{"formula": "(100)-oriented BaCaZnP2 surface", "sg": "Cmc21", "case": "film 8.3 angstroms in thickness", "xc": "optB88-vdW", "remark": "doubtful: it includes the strain energy of another functional's geometry", "surface energy [J m-2]": 0.99}
{"formula": "TaIr2Ga", "sg": "I4/mmm", "case": "(100) surface, 8.0 Å film", "xc": "DFT-PBEsol", "surface energy [J m-2]": 2.78}
{"formula": "Ra2GeO4", "sg": "I4/mmm", "case": "(001) surface, 13.3 Å film", "xc": "r2SCAN+D3(BJ)", "surface energy [J m-2]": 0.43}
{"formula": "alpha-ZrSi", "sg": "Pnma", "case": "(110) surface, 5.0 Å film", "xc": "HSE03", "remark": "doubtful: it includes the strain energy of another functional's geometry", "surface energy [J m-2]": 1.95}
{"formula": "Pt4In", "sg": "I4/m", "case": "(100) surface, 6.3 Å film", "xc": "DFT-r2SCAN", "surface energy [J m-2]": 1.66}
{"formula": "(010)-oriented Mg5Rh6Sn surface", "sg": "Cmmm", "case": "film 19.7 angstroms in thickness", "xc": "DFT-r2SCAN", "surface energy [J m-2]": 1.76}
{"formula": "(110)-oriented TiMo2 surface", "sg": "I4/mmm", "case": "film 11.0 angstroms in thickness", "xc": "DFT (LDA)", "remark": "doubtful: it includes the strain energy of another functional's geometry", "surface energy [J m-2]": 2.83}
{"formula": "(100)-oriented CaRhGa3 surface", "sg": "I4mm", "case": "film 12.6 angstroms in thickness", "xc": "DFT-PBEsol", "remark": "doubtful: the cell's symmetry or starting geometry may have kept it from a lower structure", "surface energy [J m-2]": 1.13}
{"formula": "(100)-oriented Cs2MoOBr5 surface", "sg": "I4mm", "case": "film 11.2 angstroms in thickness", "xc": "DFT-PBEsol", "surface energy [J m-2]": 0.09}
{"formula": "(11-20)-oriented MoRhCo2 surface", "sg": "P3m1", "case": "film 4.0 angstroms in thickness", "xc": "DFT (LDA)", "remark": "doubtful: it includes the strain energy of another functional's geometry", "surface energy [J m-2]": 3.17}
{"formula": "(110)-oriented NbPt2 surface", "sg": "I4/mmm", "case": "film 7.2 angstroms in thickness", "xc": "vdW-DF-cx", "remark": "doubtful: it includes the strain energy of another functional's geometry", "surface energy [J m-2]": 2.23}
{"formula": "(001)-oriented β-lead(IV) oxide surface", "case": "film 8.5 angstroms in thickness", "xc": "DFT-PBEsol", "surface energy [J m-2]": 1.32}
{"formula": "(100)-oriented ordered Cd0.5Zn0.5Se surface", "sg": "Pmn21", "case": "film 8.2 angstroms in thickness", "xc": "DFT-PBEsol", "surface energy [J m-2]": 0.30}
{"formula": "(001)-oriented BaNiGa2 surface", "sg": "Cmcm", "case": "film 7.1 angstroms in thickness", "xc": "DFT-r2SCAN", "surface energy [J m-2]": 0.86}
{"formula": "(100)-oriented CaBe2Ge2-type SrPd2Sb2 surface", "case": "film 11.6 angstroms in thickness", "xc": "r2SCAN+SOC", "remark": "doubtful: it includes the strain energy of another functional's geometry", "surface energy [J m-2]": 0.71}
{"formula": "Mg2Pb3S3Se2", "sg": "R-3m", "case": "(11-20) surface, 6.0 Å film", "xc": "rSCAN", "remark": "doubtful: it includes the strain energy of another functional's geometry", "surface energy [J m-2]": 0.59}
{"formula": "Ti2Co2Pd", "sg": "P4/mbm", "case": "(100) surface, 6.7 Å film", "xc": "r2SCAN+rVV10", "surface energy [J m-2]": 2.57}
{"formula": "(110)-oriented Ta3Ag2 surface", "sg": "I4/mmm", "case": "film 4.7 angstroms in thickness", "xc": "HISS", "remark": "doubtful: it includes the strain energy of another functional's geometry", "surface energy [J m-2]": 2.00}
{"formula": "(001)-oriented Ta3Au2 surface", "sg": "I4/mmm", "case": "film 22.8 angstroms in thickness", "xc": "DFT-HSE06", "remark": "doubtful: it includes the strain energy of another functional's geometry", "surface energy [J m-2]": 1.86}
{"formula": "Ta7Rh6", "sg": "R-3m", "case": "(10-11) surface, 13.3 Å film", "xc": "DFT-HSE06", "remark": "doubtful: it includes the strain energy of another functional's geometry", "surface energy [J m-2]": 2.85}
{"formula": "(100)-oriented Nb4Pt surface", "sg": "Fmmm", "case": "film 5.2 angstroms in thickness", "xc": "DFT-HSE06", "remark": "doubtful: it includes the strain energy of another functional's geometry", "surface energy [J m-2]": 2.52}
{"formula": "Nb2TiMoC4", "sg": "I-4m2", "case": "(100) surface, 11.0 Å film", "xc": "PET-MAD-S 1.6 (machine-learned potential)", "surface energy [J m-2]": 1.39}
{"formula": "(010)-oriented Zr3Zn4In2 surface", "sg": "C2/m", "case": "film 4.4 angstroms in thickness", "xc": "DFT-HSE06", "remark": "doubtful: it includes the strain energy of another functional's geometry", "surface energy [J m-2]": 1.35}
{"formula": "(11-20)-oriented YAlCO surface", "sg": "R-3m", "case": "film 3.4 angstroms in thickness", "xc": "r2SCAN+D3(BJ)-ATM", "surface energy [J m-2]": 1.68}